Formula	Space group	System	Method	Remark	Result
titanium silicide (TiSi$_2$)	Fddd	suspended (001)-oriented film, 0.85 nm in thickness,, with a the shortest axis and c the longest, 4 atomic layers, 300 K, current along [1-10]	PBEsol on rescaled r2SCAN geometries	not checked against measurements	ballistic conductance per unit width G/W 6.62 G₀/nm; ballistic conductance normalised to cross-sectional area 0.605 ×10¹⁵ S/m²; ballistic conductance per unit area relative to bulk 0.968; ratio of electrical conductivity to that of the bulk for a common constant relaxation time 0.573
Cu	Fm$\bar{3}$m	suspended (100)-oriented film, 0.72 nm in thickness,, 4 atomic layers, with 7.8 Cl atoms/nm² adsorbed in an ordered layer on the top face, 300 K, current along [011]	RPBE on rescaled r2SCAN geometries	not checked against measurements	conductance per unit width in the ballistic limit (Fermi energy shifted by -0.2 eV) 7.52 G₀/nm; conductance per unit width in the ballistic limit (Fermi energy shifted by -0.1 eV) 7.67 G₀/nm; conductance per unit width in the ballistic limit (Fermi energy shifted by +0.1 eV) 5.66 G₀/nm; conductance per unit width in the ballistic limit (Fermi energy shifted by +0.2 eV) 5.51 G₀/nm
MoSi2	I4/mmm	free-standing 0.59 nm thick (101) film, 6 atomic layers, both faces Si-terminated and cut 0.99 Å above the next Mo layer, with 7.4 Cl atoms/nm² adsorbed in an ordered layer on the top face, 300 K, current along [010]	PBEsol on rescaled r2SCAN geometries	not checked against measurements; the adsorbed atoms are so close that they probably repel and overlap	ballistic conductance per unit width G/W 2.98 G₀/nm; ballistic conductance normalised to cross-sectional area 0.391 ×10¹⁵ S/m²; ballistic conductance per unit area relative to bulk 3.32; ratio of electrical conductivity to that of the bulk for a common constant relaxation time 2.43; ballistic conductance normalized to the clean-film value in the same crystallographic direction 0.581
cobalt silicide (CoSi$_2$)	Fm$\bar{3}$m	suspended (100)-oriented film, 0.44 nm in thickness,, 3 atomic layers, both faces Si-terminated, 300 K, current along [011]	RPBE on rescaled r2SCAN geometries	not checked against measurements	ballistic conductance per unit width G/W 7.55 G₀/nm; ballistic conductance normalised to cross-sectional area 1.30 ×10¹⁵ S/m²; ballistic conductance per unit area relative to bulk 1.67; ratio of electrical conductivity to that of the bulk for a common constant relaxation time 1.73
Rh	Fm$\bar{3}$m	suspended (110)-oriented film, 0.4 nm in thickness,, 3 atomic layers, 300 K, current along [1-10]	PBEsol on rescaled r2SCAN geometries	not checked against measurements; functionals differ widely on its moments	conductance per unit width in the ballistic limit (Fermi energy shifted by -0.2 eV) 9.81 G₀/nm; conductance per unit width in the ballistic limit (Fermi energy shifted by -0.1 eV) 9.29 G₀/nm; conductance per unit width in the ballistic limit (Fermi energy shifted by +0.1 eV) 11.0 G₀/nm; conductance per unit width in the ballistic limit (Fermi energy shifted by +0.2 eV) 12.0 G₀/nm
Ir	Fm$\bar{3}$m	suspended (110)-oriented film, 1.09 nm in thickness,, 8 atomic layers, with 9.5 O atoms/nm² adsorbed in an ordered layer on the top face, 300 K, current along [001]	PBEsol on rescaled r2SCAN geometries	not checked against measurements	conductance per unit width in the ballistic limit (Fermi energy shifted by -0.2 eV) 12.6 G₀/nm; conductance per unit width in the ballistic limit (Fermi energy shifted by -0.1 eV) 15.3 G₀/nm; conductance per unit width in the ballistic limit (Fermi energy shifted by +0.1 eV) 14.0 G₀/nm; conductance per unit width in the ballistic limit (Fermi energy shifted by +0.2 eV) 13.6 G₀/nm
Ru	P63/mmc	free-standing 3.05 nm thick (10-10) film, 26 atomic layers, both faces Ru-terminated and cut 0.78 Å above the next layer, 300 K, current along [0001]	PBEsol on rescaled r2SCAN geometries	not checked against measurements; functionals differ widely on its moments	conductance per unit width in the ballistic limit (Fermi energy shifted by -0.2 eV) 49.5 G₀/nm; conductance per unit width in the ballistic limit (Fermi energy shifted by -0.1 eV) 48.2 G₀/nm; conductance per unit width in the ballistic limit (Fermi energy shifted by +0.1 eV) 45.9 G₀/nm; conductance per unit width in the ballistic limit (Fermi energy shifted by +0.2 eV) 46.9 G₀/nm
molybdenum phosphide (MoP)	P$\bar{6}$m2	suspended (10$\bar{1}$0)-oriented film, 1.12 nm in thickness,, 8 atomic layers, unlike faces with the top one P-terminated, 300 K, current along [1-210]	r2SCAN	not checked against measurements	conductance per unit width in the ballistic limit (Fermi energy shifted by -0.2 eV) 7.29 G₀/nm; conductance per unit width in the ballistic limit (Fermi energy shifted by -0.1 eV) 7.70 G₀/nm; conductance per unit width in the ballistic limit (Fermi energy shifted by +0.1 eV) 7.46 G₀/nm; conductance per unit width in the ballistic limit (Fermi energy shifted by +0.2 eV) 7.01 G₀/nm
CuAl2	I4/mcm	free-standing 1.84 nm thick (110) film, 17 atomic layers, both faces Al-terminated and cut 1.35 Å above the next Al layer, 300 K, current along [001]	r2SCAN	not checked against measurements	conductance per unit width in the ballistic limit (Fermi energy shifted by -0.2 eV) 20.8 G₀/nm; conductance per unit width in the ballistic limit (Fermi energy shifted by -0.1 eV) 20.3 G₀/nm; conductance per unit width in the ballistic limit (Fermi energy shifted by +0.1 eV) 20.2 G₀/nm; conductance per unit width in the ballistic limit (Fermi energy shifted by +0.2 eV) 19.6 G₀/nm
Ru-Al compound RuAl	Pm$\bar{3}$m	suspended (110)-oriented film, 1.05 nm in thickness,, 5 atomic layers, with 7.9 F atoms/nm² adsorbed in an ordered layer on the top face, 300 K, current along [1-10]	RPBE on rescaled r2SCAN geometries	not checked against measurements; functionals differ widely on its moments	conductance per unit width in the ballistic limit (Fermi energy shifted by -0.2 eV) 11.7 G₀/nm; conductance per unit width in the ballistic limit (Fermi energy shifted by -0.1 eV) 11.6 G₀/nm; conductance per unit width in the ballistic limit (Fermi energy shifted by +0.1 eV) 8.36 G₀/nm; conductance per unit width in the ballistic limit (Fermi energy shifted by +0.2 eV) 7.52 G₀/nm
Mo	Im$\bar{3}$m	suspended (111)-oriented film, 3 nm in thickness,, 33 atomic layers, 300 K, current along [1-21]	PBEsol + non-self-consistent spin-orbit coupling on rescaled r2SCAN geometries	not checked against measurements	ballistic conductance per unit width G/W 19.5 G₀/nm; ballistic conductance normalised to cross-sectional area 0.506 ×10¹⁵ S/m²; ballistic conductance per unit area relative to bulk 0.400; ratio of electrical conductivity to that of the bulk for a common constant relaxation time 0.184